First-principles data

[DFT (PBE)] B6N3SbP2 in P31m, trigonal (remark: doubtful: the cell and its end members may not have kept one structure): ΔE_mix vs. P3m1 B2NP and P3m1 B2NSb = 45.68 meV/atom